Simulation summary

HSE06 gives monoclinic CSeTe₂Y₄ [P2/m] a calculated band gap with SOC of 0.00 eV.